Computed values

silver gallium selenide (P-4m2, tetragonal); r²SCAN+rVV10 shifted to the HSE06 gap; computed blueshift of the absorption onset from the bandgap: 0.02 eV; optical absorption edge at 10 μm⁻¹ (direct transitions only): 2.35 eV; direct contribution to the absorption coefficient at 589 nm: 6.6 per μm; η_max of an ideal 0.5 μm thick solar cell (direct transitions only): 29.6 %